Q: What does HSE06 hybrid DFT give for tetragonal TiW3Co8 [P-4m2]?
A: The net magnetic moment μ is 1.58 Bohr magnetons per atom.

Q: What does revTPSS give for tetragonal Fe2AgSe2 [I4/mmm]?
A: The net magnetic moment μ is 0.89 Bohr magnetons per atom.

Task: estimate the r2SCAN meta-GGA result for MnAl [P4/mmm] (-2.25% uniaxial strain along [001], other dimensions held).
Answer: net magnetic moment μ 1.30 Bohr magnetons per atom

Task: estimate the DFT (PBEsol) result for trigonal Ti3IrCo2 [P-3m1] (+1% uniaxial deformation along [1-100]).
Answer: net magnetic moment μ 0.39 Bohr magnetons per atom

Q: What does LDA+U give for orthorhombic FeBi3O7 [C2221] (remark: not the ground state)?
A: The net magnetic moment μ is 0.30 Bohr magnetons per atom.

Q: What does HSE06 hybrid DFT give for monoclinic Ta2CoAl4 [Cm]?
A: The net magnetic moment μ is 0.26 Bohr magnetons per atom.

Q: What does r2SCAN+SOC give for LaMnIn5 [P4/mmm] (+1% biaxial strain in the (100) plane)?
A: The net magnetic moment μ is 0.47 Bohr magnetons per atom.

Q: What does r2SCAN+rVV10 give for Co2Pt5Ni5 [C2/m]?
A: The net magnetic moment μ is 0.84 Bohr magnetons per atom.

Task: estimate the HSE06 hybrid DFT result for rhombohedral Y2CoAuO6 [R-3].
Answer: net magnetic moment μ 0.20 Bohr magnetons per atom

Q: What does DFT (PBEsol) give for tetragonal Ca2CuAgCoO2S2 [I-4m2]?
A: The net magnetic moment μ is 0.20 Bohr magnetons per atom.

Q: What does DFT-LDA give for trigonal SnV2S5Te [P3m1]?
A: The net magnetic moment μ is 0.13 Bohr magnetons per atom.

Task: estimate the rev-vdW-DF2 result for monoclinic Mn2Cl2BrI [Cm] (120° magnetic spiral).
Answer: net magnetic moment μ 0.00 Bohr magnetons per atom

Q: What does DFT (PBEsol) give for tetragonal Fe2Pt5Ni2Si [P4/mmm] (remark: doubtful)?
A: The net magnetic moment μ is 0.17 Bohr magnetons per atom.

Task: estimate the DFT-LDA result for tetragonal CoOF [P41212] (remark: not the ground state).
Answer: net magnetic moment μ 0.65 Bohr magnetons per atom

Q: What does DFT (PBEsol) give for orthorhombic MnPd5Ni6 [Pmm2] (remark: doubtful)?
A: The net magnetic moment μ is 0.75 Bohr magnetons per atom.

Task: estimate the rMS-RPBEl result for Fe6GaTl [P4/mmm] (+1.5% biaxial strain in the (001) plane).
Answer: net magnetic moment μ 1.79 Bohr magnetons per atom